Computed values

Pm-3m BaSnO3(100) on P4/nmm PrOBr(001), fit 2 / r2SCAN+rVV10 with HSE06 band edges (remark: 4f levels left out) / valence band offset of BaSnO3 with respect to PrOBr: 1.30 eV / conduction band offset of BaSnO3 with respect to PrOBr: -1.49 eV